Computed values

crystal; symmetry; theory; remark; result
Cs₄CuO₂RbS; P4/mmm; MACE-MPA-0 (machine-learned potential); -; V/N 35.4 A^3/atom
BeS₂Zn; P4̄m2; DFT-PBEsol; -; "mh* (harmonic average over directions) 0.433 m₀; shear modulus (VRH average) 46.60 GPa; modulus of elasticity (Hill average) 118.8 GPa; elastic stiffness c11 157.2 GPa; elastic stiffness c12 36.06 GPa"
Cu₂ScSi₂; I4/mmm; SCAN; -; V/N 14.3 A^3/atom
RuPdNi2Si8; P4/mmm; DFT-PBEsol; without LO-TO splitting; highest-frequency Γ mode without LO–TO splitting 422 cm-1